Simulation summary

Calculations on the etch step H(g) → H (on the site's neighbour N), with the surface's Si-N parted (the first reaction of H• near the Si-N back bond of (*N)2SiF2; once the site has reacted with 1 HF) on F/NH-terminated a-Si3N4 (4.3 F/nm², 4.3 NH/nm²) (near the site: one N that starts bonded to Si at 1.72, Si at 1.74 and Si at 1.77 Å, 1.16 nm² cell) with r2SCAN+rVV10 (remark: this method missed its lab check on barriers; another bond may react more easily; its edge-sharing tetrahedra may be unusually reactive; one patch of a glass that a learned potential made; one site of one small amorphous model; semilocal DFT tends to lower or remove radicals' barriers; the surface is metastable, as it has a lower form) yield a barrier height ΔE‡ above the adsorbed pre-reaction complex of 0.54 eV, a saddle-point energy relative to the separated-reactant asymptote of 0.43 eV, an E_a (reverse) of 0.70 eV and an effective barrier (largest energy rise from an earlier to a later state along the pathway) of 0.54 eV.
With harmonic transition-state theory on r2SCAN+rVV10//rev-vdW-DF2, we obtain for the surface reaction SiHCl3_ad → SiHCl2_ad + Cl_ad on Si-terminated NbSi2(10-12) in the presence of 16.3 coadsorbed F per nm² (1.53 nm² cell) (remark: the same calculation in rev-vdW-DF2 missed its lab check on clean surfaces' barriers; the surface itself rearranges; the layer has a lower arrangement that the search missed; the barrier may be too high, as the path starts above the reactants' lowest state; the layer rearranges into a higher form than its reference, and a lower one may exist; may include a further rebuilding of the surface) a log10(k_1/s⁻¹), forward step, T = 200 °C of -35.9, a log10(k_1/s⁻¹), forward step, T = 300 °C of -27.6 and a log10(k_1/s⁻¹), forward step, T = 400 °C of -21.8.
With ωB97M-V//ωB97X-D3(BJ), we obtain for the gas-phase dissociation GaCl2(hmds) → GaCl(hmds) + Cl (hmds: bis(trimethylsilyl)amido) (remark: not checked against measurements) a bond cleavage energy at 0 K of 4.32 eV.
Calculations on one layer of AlS, isostructural with monolayer GaSe, placed on one polar layer of α-In2Se3 (2×2 on √3×√3 cells, rotated by 30°, the polar layer strained to fit, the polar layer's dipole away from GaSe-type AlS, which lies on its sixfold side) with rev-vdW-DF2 (remark: not checked against measurements; sensitive to the choice of valence shells) yield an interlayer binding energy per unit area of 13.40 meV Å⁻² and an interlayer distance between facing atomic planes of 3.360 Å.
Calculations on an O atom (bonded to 3 Ga; 3.02 Å from the defect) at an O vacancy holding one H (charge -1; as H on metal; the missing O was bonded to 2 Ga and 1 Zn; nearest metals Ga at 1.6 Å, Ga at 1.6 Å, Zn at 2.3 Å, Ga at 2.9 Å and Ga at 3.1 Å) in gallium zinc oxide (amorphous, 5 Ga per 1 Zn) with r²SCAN (remark: such values missed their lab check; a learned potential made the glass; metals trap two of the electrons) yield a ¹⁷O quadrupole coupling constant (C_Q) of 6.08 MHz and a quadrupolar asymmetry parameter η_Q of 0.37.
With HSE06 on r2SCAN geometries, we obtain for a Ga atom (bonded to 4 O at 1.81 to 1.92 Å) in indium gallium oxide (amorphous, 1 In per 5 Ga) (defect-free, quenched sample 3) (remark: such values missed their lab check; a learned potential made the glass) a C_Q(⁷¹Ga) of -19.3 MHz.
With ωB97M-V/C-PCM//B3LYP-D4 with no outer waters, we obtain for the half-reaction [TiCl3(OH)(H2O)2](aq) + H⁺(aq) + e⁻ ⇌ [TiCl3(H2O)3](aq) (remark: the same calculation in ωB97M-V/SMD missed its lab check) a standard electrode potential vs SHE of 0.51 V.
With PBEsol on HSE06 geometries, we obtain for Os on Al's site in wurtzite AlN [P63mc] (charge 0, spin 1/2, about Cs symmetry, nucleus: Al with 4 N at 1.86 to 1.89 Å, 3.12 Å from the atom with the most spin, mean of 2 alike) (remark: the isotropic part lacks core polarization) a ²⁷Al Fermi contact coupling A_iso of -4.45 MHz and a ²⁷Al anisotropic hyperfine constant b (A∥ = a + 2b) of 1.00 MHz.